DFT results

crystal  space group  system  functional  μ(Be) [μ_B]  relaxation volume [Å³]  shortest Be-Al interatomic distance [Å]
PtAl2  Fm-3m  Be on Pt's site  r²SCAN  0  -6.6  2.48